DFT results

fluorapatite (Ca$_5$(PO$_4$)$_3$F)
functional: r²SCAN
u$_{rms}$ of F along c at 298 K: 0.189 Å
rms thermal displacement of F atoms normal to the c axis at 298 K: 0.095 Å

Cu$_2$CdSiTe$_2$S$_2$ (space group C2)
functional: r²SCAN
maximum squared thickness-shear coupling factor: 0.6 %
maximum effective transverse piezoelectric stress constant of a clamped thin film: 0.19 C/m2
energy-harvesting figure of merit FOM_max: 0.37 GPa